{"formula": "FrCdCl3", "sg": "Pm-3m", "case": "+1.5% shear strain between [110] and [001]", "xc": "DFT-r2SCAN", "lowest zone-centre optic mode frequency (negative when imaginary) [1/cm]": 48.96, "one-third of the trace of the high-frequency dielectric tensor": 3.281, "zero-frequency electronic refractive index (directional average)": 1.811}
{"formula": "TiNbMoPt intermetallic", "sg": "#216", "case": "lattice fixed to that of TiNbMoCo", "xc": "DFT-PBEsol", "lowest zone-centre optic mode frequency (negative when imaginary) [1/cm]": 183.4}
{"formula": "LiNi2P2 (lithium nickel phosphide)", "sg": "#139", "xc": "DFT-PBEsol", "lowest zone-centre optic mode frequency (negative when imaginary) [1/cm]": 166.4}
{"formula": "HfTaCu intermetallic", "sg": "#129", "xc": "DFT-PBEsol", "lowest zone-centre optic mode frequency (negative when imaginary) [1/cm]": 71.88}
{"formula": "Te", "sg": "#152", "case": "uniaxial strain ε = -0.5% along [0001]", "xc": "DFT-PBEsol", "remark": "doubtful: it relaxed to a cell whose proportions differ from the given one's by over 8%", "lowest zone-centre optic mode frequency (negative when imaginary) [1/cm]": 81.95}
{"formula": "Fe7Ni", "sg": "Im-3m", "xc": "HSEsol", "lowest zone-centre optic mode frequency (negative when imaginary) [1/cm]": 146.8}
{"formula": "Pb2ZrNbO6", "sg": "R3m", "xc": "DFT-r2SCAN", "lowest zone-centre optic mode frequency (negative when imaginary) [1/cm]": -62.86}
{"formula": "In4NAs2Sb", "sg": "#160", "xc": "PET-OMAD-S (machine-learned potential)", "lowest zone-centre optic mode frequency (negative when imaginary) [1/cm]": 29.64}
{"formula": "NaMgAsO4", "sg": "I-4", "case": "at 20 GPa", "xc": "r2SCAN+D3(BJ)-ATM", "lowest zone-centre optic mode frequency (negative when imaginary) [1/cm]": 211.6, "one-third of the trace of the high-frequency dielectric tensor": 2.726, "zero-frequency electronic refractive index (directional average)": 1.651, "linear birefringence (e-ray index minus o-ray index)": -0.067}
{"formula": "AlPTeSe3", "sg": "#1", "xc": "r2SCAN+D3(BJ)", "lowest zone-centre optic mode frequency (negative when imaginary) [1/cm]": 53.25, "one-third of the trace of the high-frequency dielectric tensor": 6.909, "zero-frequency electronic refractive index (directional average)": 2.628}
{"formula": "KScPo2", "sg": "#194", "xc": "DFT-PBEsol", "lowest zone-centre optic mode frequency (negative when imaginary) [1/cm]": 24.11}
{"formula": "Cu2SnBr6 (copper tin bromide)", "sg": "#148", "case": "at 2 gigapascals", "xc": "rVV10", "lowest zone-centre optic mode frequency (negative when imaginary) [1/cm]": 45.92}
{"formula": "CdPb3S2Se2", "sg": "#25", "xc": "DFT-r2SCAN", "lowest zone-centre optic mode frequency (negative when imaginary) [1/cm]": -40.16}
{"formula": "ordered W0.5Mo0.5Ge0.75Si1.25", "sg": "#99", "xc": "DFT-PBEsol", "lowest zone-centre optic mode frequency (negative when imaginary) [1/cm]": 140.6, "phonon-induced electrical resistivity parallel to the basal plane at 300 K [uOhm cm]": 24.12, "phonon contribution to the c-axis resistivity at 300 K [uOhm cm]": 13.78, "total EPC strength λ": 0.117, "average distance an electron travels between collisions at 300 K [nm]": 27.03}
{"formula": "Li2InGaSe4", "sg": "I-4", "xc": "DFT-r2SCAN", "lowest zone-centre optic mode frequency (negative when imaginary) [1/cm]": 69.70, "one-third of the trace of the high-frequency dielectric tensor": 5.339, "zero-frequency electronic refractive index (directional average)": 2.311, "linear birefringence (e-ray index minus o-ray index)": 0.082}
{"formula": "HfCo2Ga intermetallic", "sg": "#225", "xc": "DFT-PBEsol", "lowest zone-centre optic mode frequency (negative when imaginary) [1/cm]": 190.9}
{"formula": "ordered Zn0.5Mg0.5Se0.25Te0.75", "sg": "#160", "case": "uniaxial strain ε = -1% along [11-20]", "xc": "DFT-r2SCAN", "lowest zone-centre optic mode frequency (negative when imaginary) [1/cm]": 31.61}
{"formula": "SrMoSe4 (strontium molybdenum selenide)", "sg": "#88", "xc": "PET-OMat-S (machine-learned potential)", "lowest zone-centre optic mode frequency (negative when imaginary) [1/cm]": 16.56}
{"formula": "BaPb2N2 (barium lead nitride)", "sg": "#164", "xc": "PET-OMAD-S (machine-learned potential)", "lowest zone-centre optic mode frequency (negative when imaginary) [1/cm]": 55.72}
{"formula": "ScZrV2Bi2", "sg": "I4mm", "xc": "PET-OMAD-S (machine-learned potential)", "lowest zone-centre optic mode frequency (negative when imaginary) [1/cm]": -44.47}
{"formula": "Fe2Co intermetallic", "sg": "#164", "case": "biaxial ε∥ = -1.5%, (0001) plane", "xc": "DFT-PBEsol", "lowest zone-centre optic mode frequency (negative when imaginary) [1/cm]": 218.4}
{"formula": "Sr3GeO", "sg": "#221", "case": "lattice fixed to that of Ca3GeO", "xc": "SOGGA", "lowest zone-centre optic mode frequency (negative when imaginary) [1/cm]": 57.82}
{"formula": "Cs4HgP2 (cesium mercury phosphide)", "sg": "#166", "xc": "GAM", "lowest zone-centre optic mode frequency (negative when imaginary) [1/cm]": 36.76}
{"formula": "hexagonal WC", "case": "[0001], [11-20] shear strain component = +4.5%", "xc": "DFT-r2SCAN", "lowest zone-centre optic mode frequency (negative when imaginary) [1/cm]": 525.7}